Formula  Symmetry  Case  Method  Result
4H-carborundum  P63mc, hexagonal  S replacing C next to a vacancy on the Si sublattice, 4H polytype, charge -1, spin 1/2, on the hexagonal site of C and the quasi-cubic site of Si, about C1 symmetry, nucleus: C with 4 Si at 1.87 to 1.91 Å, 2.91 Å from the atom with the most spin  hybrid DFT (HSE06)  A_iso(¹³C) 18.0 MHz; anisotropic ¹³C HFC A_aniso (A∥ = A_iso + 2A_aniso) 4.89 MHz; N↑ − N↓ in the atom's Voronoi cell 0.044 electrons; spin-up minus spin-down s occupation in the atom's PAW sphere 0.003 electrons; spin-up minus spin-down p occupation in the atom's PAW sphere 0.025 electrons
C  Fd-3m  S on C's site next to Si on C's site, charge -1, spin 1/2, about Cs symmetry, nucleus: C with 4 C at 1.51 to 1.55 Å, 5.3 Å from the atom with the most spin, mean of 2 alike  DD-PBE0 on HSE06 geometries  A_iso(¹³C) 21.4 MHz; anisotropic ¹³C HFC A_aniso (A∥ = A_iso + 2A_aniso) 1.02 MHz; N↑ − N↓ in the atom's Voronoi cell 0.011 electrons